{"formula": "*CH3C(N)NH → *CH3C(N)N + *H on the Al/Co-terminated CoAl(110) facet", "xc": "RPBE//rev-vdW-DF2", "remark": "not checked against measurements", "reaction energy (each species adsorbed separately) [eV]": -0.17}
{"formula": "bare W(110) vs. a-SiO2 (4.1 OH/nm²)", "case": "initial uptake of tetrakis(ethylmethylamido)hafnium after the inhibitor acetic acid (100 Pa; a layer with a one-molecule gap in each cell wherever it stays), P_prec = 10 Pa", "xc": "transition-state theory on optB88-vdW//r2SCAN+rVV10 (no better than guessing on published processes)", "remark": "r2SCAN+rVV10 missed its lab check on sticking probabilities; first steps on ideal surfaces, not a film's selectivity; one patch of a glass that a learned potential made; the slab has a lower form; this approach missed its lab check on selectivity; uptake on SiO2 is rough; uptake on W(110) is rough", "log10 of the uptake rate on W(110) over that on SiO2 (150 °C)": -25.4}